{"formula": "Bi4 Ce3 Pt3", "sg": "No. 220", "xc": "r2SCAN meta-GGA", "free path beyond which half of the heat is carried at 300 K by the Boltzmann equation in r2SCAN [nm]": 31.5, "share of the heat-carrying phonons' scattering that is by four-phonon collisions at 300 K by the Boltzmann equation in r2SCAN [%]": 6.2}
{"formula": "Bi2GeO5", "sg": "Cmc21", "xc": "r2SCAN+rVV10", "density [g/cm³]": 8.26, "energy above competing phases [meV/atom]": -1, "cohesive energy [eV/atom]": 4.52}